First-principles data

crystal, space group, functional, remark, hole mass (harmonic mean over directions) [m_e]
Mg2CdZn3O6, P31m, DFT-PBE, doubtful, 0.668